First-principles data

Co-Cu compound CoCu (P-6m2) | GGA-PBEsol | unit-cell parameter a 2.461 angstrom | cell length c 4.184 angstrom | ρ_calc 9.269 g/cm³ | average nearest-neighbor distance ⟨dNN⟩ 2.461 angstrom